Computed values

* Pt2Ag2B (space group P4/mbm): r2SCAN colour parameter L* 71, a* (CIELAB colour) 1, b* value -7, chroma (C*ab) 7